Simulation summary

At the rev-vdW-DF2//r2SCAN+rVV10 level, Mo(C6H6)2 adsorbed on a full inhibitor layer of acetylacetone (enol) (bound by Hacac → C5H7O2* + ½ H2; 2.7 per nm²) on pristine W(110) (cell footprint 1.48 nm²) (remark: not checked against measurements; a structure isn't fully relaxed) shows an adsorption energy for molecular (undissociated) adsorption, negative if favorable of -0.55 eV. At the HSE level, near-interfacial V_O in an amorphous HfO2/Al2O3 bilayer, both layers amorphous (0.9 Å into the amorphous HfO2 from interface 1, total charge +2, reaction: H in the O vacancy + H on a nearby anion → the vacancy + H2) (remark: one path at one site in one model; may include a change elsewhere in the stack; the products have a lower arrangement; not checked against measurements) shows a reverse energy barrier of 0.50 eV and an energy of reaction (final minus initial state) of 0.77 eV. According to r2SCAN+rVV10, a 4-atom W cluster on bare GaN(10-10) (remark: this method missed its lab check; reactions weren't searched for, so a lower one may exist) has an energy difference E(surface bonds broken) − E(lowest intact form) of -1.84 eV. According to PBE0-D3(BJ) on r2SCAN+rVV10 geometries, one H2O molecule in amorphous SiBCN with 8 at.% H (Si28B24N54C8H10 model) (remark: not checked against measurements; the glass is a bond-switching model; for the intact gas, which may also react with the glass; may be too low, as a cell with no path isn't counted; in some cells what the saddle joins is unconfirmed, or the barrier is only a lower bound for its path, or a lower path may be missing, or the gas only turns or shifts at the saddle) has a median permeation activation energy E_P (4 cells, maximum along the most favorable pathway through the glass, measured from the free gas) of 0.24 eV and an activation energy for diffusion, from the most stable site to the top of the easiest path through the glass (median of 4 cells) of 1.43 eV.